DFT-LDA gives L12 MnNi3 (space group Pm-3m) (+2% uniaxial strain along [110]) a magnetization M of 1.23 μB/atom. Experimentally, unstrained MnNi3 (Pm-3m) has a saturation moment per atom of 1.015 μB (ordered, annealed 3 weeks at 470 C, extrapolated to infinite field and 0 K, specific magnetization).
r²SCAN+SOC gives SrRuO3 (space group I4/mcm) (-1% uniaxial strain along [001]) a magnetization M of 0.40 μB/atom. Experimentally, unstrained SrRuO3 (Pnma) has a saturation moment per atom of 0.32 μB.